When Ta2O5 (phase not stated) is measured, the electron affinity is 3.3 eV. PBEsol gives the (001) Ta$_2$O$_5$ surface [#12] (13.8 Å thick) an electron affinity of 4.3 eV.

As measured, SiO2 (amorphous) has an electron affinity of 0.9 eV (298 K). PBEsol gives the (100) surface of stishovite (SiO$_2$) (6.3 Å thick) an electron affinity of 4.1 eV.

vdW-DF-cx predicts that the (001) GaCsS$_2$-mC16 surface [#15] (11.0 Å thick) has an electron affinity of 2.7 eV.

PBE0@PBE gives an isolated sheet of BiTeI [#186] (1-layer-thick film) (remark: doubtful) an electron affinity of 3.5 eV.